First-principles data

Sc3NiAl3Ge2 (P-62m) | DFT-r2SCAN | reflectance at 450 nm: 50 % | reflectance at 550 nm: 48 % | reflectance at 633 nm: 51 % | reflectance at 650 nm: 51 %
Cs3Ag2Br6 (I4/mmm) | r2SCAN+rVV10 | reflectance at 450 nm: 6 % | reflectance at 550 nm: 7 % | reflectance at 633 nm: 8 % | reflectance at 650 nm: 8 %
LaAu4Al4 (P42/nmc) | DFT-r2SCAN | reflectance at 450 nm: 57 % | reflectance at 550 nm: 60 % | reflectance at 633 nm: 61 % | reflectance at 650 nm: 62 %
Hf2TiCu4Si4 (Immm) | DFT-r2SCAN | reflectance at 450 nm: 52 % | reflectance at 550 nm: 51 % | reflectance at 633 nm: 50 % | reflectance at 650 nm: 49 %
CuGeSiP3 (Cm) | DFT-r2SCAN | reflectance at 450 nm: 44 % | reflectance at 550 nm: 43 % | reflectance at 633 nm: 40 % | reflectance at 650 nm: 40 %
Cu2Sn3 (P63/mmc) | DFT-r2SCAN | reflectance at 450 nm: 71 % | reflectance at 550 nm: 78 % | reflectance at 633 nm: 81 % | reflectance at 650 nm: 81 %
FeCoAlGe (F-43m) | DFT-r2SCAN | reflectance at 450 nm: 45 % | reflectance at 550 nm: 49 % | reflectance at 633 nm: 54 % | reflectance at 650 nm: 54 %
Au2ZrSn (I4/mmm) | DFT-r2SCAN | reflectance at 450 nm: 58 % | reflectance at 550 nm: 62 % | reflectance at 633 nm: 60 % | reflectance at 650 nm: 59 %
Nb3GaC2 (P63/mmc) | DFT-r2SCAN | reflectance at 450 nm: 53 % | reflectance at 550 nm: 61 % | reflectance at 633 nm: 63 % | reflectance at 650 nm: 64 %
ordered Y3CSe0.5S1.5 (C2/m) | DFT-r2SCAN | reflectance at 450 nm: 24 % | reflectance at 550 nm: 23 % | reflectance at 633 nm: 22 % | reflectance at 650 nm: 21 %
FrAuTl2 (Cmcm) | DFT-r2SCAN | reflectance at 450 nm: 43 % | reflectance at 550 nm: 42 % | reflectance at 633 nm: 39 % | reflectance at 650 nm: 38 %
Pd3Cu3In2 (Pmmm) | DFT-r2SCAN | reflectance at 450 nm: 54 % | reflectance at 550 nm: 61 % | reflectance at 633 nm: 64 % | reflectance at 650 nm: 65 %
Ca3Ag3Zn8 (Immm) | DFT-r2SCAN | reflectance at 450 nm: 68 % | reflectance at 550 nm: 75 % | reflectance at 633 nm: 77 % | reflectance at 650 nm: 78 %
Ta4Mn3Co (Pmmm) | DFT-r2SCAN | reflectance at 450 nm: 57 % | reflectance at 550 nm: 57 % | reflectance at 633 nm: 57 % | reflectance at 650 nm: 57 %
NdRh3B2 (P6/mmm) | DFT-r2SCAN | reflectance at 450 nm: 45 % | reflectance at 550 nm: 50 % | reflectance at 633 nm: 58 % | reflectance at 650 nm: 59 %
FeIr2 (P-3m1) | DFT-r2SCAN | reflectance at 450 nm: 65 % | reflectance at 550 nm: 68 % | reflectance at 633 nm: 73 % | reflectance at 650 nm: 74 %
YRh2B2 (Fddd) | DFT-r2SCAN | reflectance at 450 nm: 47 % | reflectance at 550 nm: 41 % | reflectance at 633 nm: 40 % | reflectance at 650 nm: 40 %
Rh6Sn4B (P63/mmc) | DFT-r2SCAN | reflectance at 450 nm: 51 % | reflectance at 550 nm: 60 % | reflectance at 633 nm: 61 % | reflectance at 650 nm: 61 %
IrPdSb4 (P21/c) | DFT-r2SCAN | reflectance at 450 nm: 54 % | reflectance at 550 nm: 57 % | reflectance at 633 nm: 56 % | reflectance at 650 nm: 55 %
YRh2PdB (P4/mmm) | DFT-r2SCAN | reflectance at 450 nm: 58 % | reflectance at 550 nm: 60 % | reflectance at 633 nm: 57 % | reflectance at 650 nm: 57 %
Ni3Cu2Ge (Cmmm) | DFT-r2SCAN | reflectance at 450 nm: 53 % | reflectance at 550 nm: 63 % | reflectance at 633 nm: 64 % | reflectance at 650 nm: 64 %
Ni2PdP (Cmcm) | DFT-r2SCAN | reflectance at 450 nm: 46 % | reflectance at 550 nm: 50 % | reflectance at 633 nm: 57 % | reflectance at 650 nm: 58 %
Sc2Cu5Al5 (Pmmm) | DFT-r2SCAN | reflectance at 450 nm: 52 % | reflectance at 550 nm: 52 % | reflectance at 633 nm: 53 % | reflectance at 650 nm: 53 %
Ca3Pd4Bi2 (C2/m) | DFT-r2SCAN | reflectance at 450 nm: 41 % | reflectance at 550 nm: 50 % | reflectance at 633 nm: 53 % | reflectance at 650 nm: 53 %